orthorhombic ordered RhSn₁.₅Ge₀.₅ [Fmm2] / DFT-PBEsol / density of states within about 0.2 eV of the Fermi level 0.398 states/eV per atom / shear modulus (Hill average) 54.59 GPa / Young's modulus (Hill average) 143.8 GPa / Poisson's ratio (Hill average) 0.318 / longitudinal speed of sound in a polycrystal 4.630 km/s / transverse speed of sound in a polycrystal 2.394 km/s
cubic ZnSc₂Au [Fm3̄m] / r²SCAN-L / density of states within about 0.2 eV of the Fermi level 0.675 states/eV per atom / mean Fermi velocity 4.261 10⁵ m/s
tetragonal SrNi₂As₂ [I4/mmm], +1.5% biaxial strain in the (100) plane / HSE12s / density of states within about 0.2 eV of the Fermi level 0.361 states/eV per atom / energy relative to the unstrained cell 3.918 meV/atom / mean in-plane stress, positive in tension 2.250 GPa
trigonal LuSc₂S₃ [P3̄m1] / WC+SOC / density of states within about 0.2 eV of the Fermi level 0.493 states/eV per atom
tetragonal BaRhIrAl₂ [I4̄m2] / hybrid DFT (HSE06) / density of states within about 0.2 eV of the Fermi level 0.149 states/eV per atom
orthorhombic CoNiB₂ [Amm2], at 4 GPa / DFT (LDA) / density of states within about 0.2 eV of the Fermi level 0.506 states/eV per atom / mean Fermi velocity 3.328 10⁵ m/s
tetragonal ordered Mg₀.₅Cd₀.₅Sc [P4/mmm] / DFT (r2SCAN) / density of states within about 0.2 eV of the Fermi level 1.055 states/eV per atom / mean Fermi velocity 2.516 10⁵ m/s / Drude plasma energy (mean over directions) 3.491 eV / Drude plasma energy (in the basal plane) 3.069 eV / Drude plasma energy (along c) 4.210 eV / resistivity times mean free path, ρλ (mean over directions) 12.32 10⁻¹⁶ Ω m²
orthorhombic Sc₂HfN [Immm] / r²SCAN+D3(BJ) / density of states within about 0.2 eV of the Fermi level 0.740 states/eV per atom / mean Fermi velocity 2.846 10⁵ m/s
tetragonal CaNiAgSi₂ [I4̄m2], on the lattice of CaNiCuSi2 / HSE12s / density of states within about 0.2 eV of the Fermi level 0.344 states/eV per atom
cubic ZrAgPdAl [F4̄3m] / DFT-PBEsol / density of states within about 0.2 eV of the Fermi level 0.408 states/eV per atom / mean Fermi velocity 4.730 10⁵ m/s / shear modulus (Hill average) 26.14 GPa / Young's modulus (Hill average) 74.04 GPa / Drude plasma energy (mean over directions) 3.851 eV / resistivity times mean free path, ρλ (mean over directions) 16.98 10⁻¹⁶ Ω m²
cubic NbFe₂In [Fm3̄m] / DFT-PBEsol / density of states within about 0.2 eV of the Fermi level 0.325 states/eV per atom / mean Fermi velocity 1.676 10⁵ m/s / shear modulus (Hill average) 104.4 GPa / Young's modulus (Hill average) 269.1 GPa / elastic constant C11 342.1 GPa / elastic constant C12 148.2 GPa
tetragonal Ru₃ZnGa₂ [P4/mmm] / DFT (r2SCAN) / density of states within about 0.2 eV of the Fermi level 1.040 states/eV per atom
LaPd2Ga3 [P6/mmm] / DFT-PBEsol / density of states within about 0.2 eV of the Fermi level 0.403 states/eV per atom / Drude plasma energy (mean over directions) 5.654 eV / Drude plasma energy (in the basal plane) 5.947 eV / Drude plasma energy (along c) 5.016 eV / resistivity times mean free path, ρλ (mean over directions) 11.88 10⁻¹⁶ Ω m² / resistivity times mean free path, ρλ (in the basal plane) 10.48 10⁻¹⁶ Ω m²
monoclinic molybdenum tetraphosphide (MoP₄) [C2/m] / HISS / density of states within about 0.2 eV of the Fermi level 0.153 states/eV per atom
cubic TiNbMoCu [F4̄3m], -0.5% biaxial strain in the (001) plane / optB88-vdW / density of states within about 0.2 eV of the Fermi level 0.984 states/eV per atom / mean Fermi velocity 3.401 10⁵ m/s / energy relative to the unstrained cell 0.355 meV/atom / mean in-plane stress, positive in tension -0.731 GPa
NbWMoC3 [Amm2] / DFT (r2SCAN) / density of states within about 0.2 eV of the Fermi level 0.479 states/eV per atom / Drude plasma energy (mean over directions) 4.163 eV / resistivity times mean free path, ρλ (mean over directions) 11.93 10⁻¹⁶ Ω m²